Computed values

[GGA-PBE] TlSbPBr (space group R3m), (11-20) surface, 7.9 Å film: E_surf = 0.12 J m-2
[DFT-LDA] MgZn2O3 (space group C2/m), (100) surface, film thickness 4.5 Å: E_surf = 2.22 J m-2
[CHGNet 0.3.0 (machine-learned potential)] ordered Mg0.5Zn0.5Se (space group P6_3mc), (10-10) surface, film thickness 7.2 Å: E_surf = 0.34 J m-2
[GGA-PBE] CSi3 (space group P3m1), (11-20) surface, film thickness 10.1 Å (remark: doubtful: it includes the strain energy of another functional's geometry): E_surf = 0.51 J m-2